Calculated properties

r2SCAN+rVV10 predicts that P42/nmc-phase HfO₂ with 12.5% Al and 6.25% Si cation substitution, compensated by vacancies on 3.12% of the O sites (stress-free, one quasi-random Hf26Al4Si2O62 cell) (remark: the tetragonal cell is distorted, and is tetragonal only on average) has an average bond length of Al of 1.843 angstrom.